As2NiRb2 in No. 63, Ni_As^{0} defect, simulation box of 30 atoms / LDA / computed gap between filled and empty levels: 0.000 eV
LaN2 in No. 139, V_La^{0} defect, 24-atom supercell, La-rich conditions / MS0 / defect formation energy: 4.59 eV
Ge3HfPd3Sc2 in No. 38, (010) facet, slab thickness = 5.8 Å / HSE06 / computed band gap: 0.00 eV
Cu4Pd5W in No. 123, V_W^{0} defect, 40-atom supercell, elemental reference states / BEEF-vdW (remark: doubtful: it includes the strain energy of another functional's geometry) / defect formation energy: 1.41 eV
CdTe4Zn3 in No. 1, Hg_Cd defect, site fraction 1/4 / r²SCAN / substitution energy: 0.74 eV
Al3As4Ga3P2 in No. 6, Cd_Ga defect (site 1 of 3), 16.7% Cd doping / r²SCAN / computed widest gap near the Fermi level: 1.218 eV / computed gap between filled and empty levels: 0.000 eV
Ca3Cu2Ni2As4 in P-3m1 / HSE06 / density of states within about 0.4 eV of the Fermi level: 0.285 states/eV per atom
CrW in No. 74, (001) facet, slab thickness = 8.5 Å / HSE06 (remark: doubtful: it includes the strain energy of another functional's geometry) / surface energy: 3.67 J/m²
AsIn3S3 in No. 1, Si_As defect, site fraction 1/4 / HSE06 / computed widest gap near the Fermi level: 0.892 eV / computed gap between filled and empty levels: 0.000 eV
Ge3Sn in No. 148, (11-20) facet, slab thickness = 5.2 Å / PBEsol / density of states within about 0.2 eV of the Fermi level: 0.385 states/eV per atom
HfPt4ScSi2 in No. 38, Hf_Pt^{0} defect (site 2 of 2), 32-atom supercell, elemental reference states / MACE-MPA-0 (machine-learned potential) / defect formation energy: 1.58 eV
1T-vanadium disulfide in No. 164, F_S defect, 12.5% F doping / PBEsol+DMFT / largest lasting moment of a d shell in the paramagnet: 0.889 μB / largest instantaneous moment of a d shell: 1.953 μB
hexagonal lanthanum(III) bromide, O_Br defect, 5.56% O doping / PBEsol / lattice constant a: 8.063 Å / lattice constant c: 4.320 Å / mean distance from the doped site to its 11 nearest neighbours: 3.368 Å / change in volume per atom: 0.840 %
BaSi2 in P4332, Y substituting for Ba, 1 in 8 / HSE06 (remark: doubtful: it includes the strain energy of another functional's geometry) / substitution energy: 0.49 eV
Ga2Mg8PbSn in No. 139 / PET-OMat-S (machine-learned potential) / transverse speed of sound in a polycrystal: 2.357 km/s / elastic Debye temperature: 267.9 K
FeCoPI in Pmm2 / r²SCAN / density of states within about 0.2 eV of the Fermi level: 0.517 states/eV per atom / mean Fermi velocity: 3.186 10⁵ m/s